Computed values

bare Cu(100) surface, ordered monolayer of the phosphonic acid C12H27O3P (R-PO(OH)2 → RPO3H* + ½ H2, R = dodecyl), Γ = 4.51 molecules nm⁻², 2/cell by rev-vdW-DF2 (remark: this kind of calculation missed its lab check) => ML thickness (top atom of uncoated substrate to top atom of film, leaving out H) 15.2 Å
bare Ru(0001) surface, ordered monolayer of the amine C12H27N (R-NH2 → RNH2*, R = dodecyl), Γ = 4.54 molecules nm⁻², 2/cell by rev-vdW-DF2 (remark: this kind of calculation missed its lab check) => ML thickness (top atom of uncoated substrate to top atom of film, leaving out H) 14.1 Å